Computed values

r²SCAN+D4 run on SiTeO4 [P21/m] finished: lowest zone-center optical phonon frequency = 64 cm^-1, wavenumber of the highest vibrational mode at the Brillouin zone center with TO–LO splitting = 1118 cm^-1, out-of-plane static dielectric constant = 6.44